Simulation summary

At the r²SCAN+D3(BJ) level, selenium at the tellurium position (Se_Te) in tetragonal SiTeV in P4/nmm (site fraction 1/8) shows a substitution energy of -0.52 eV.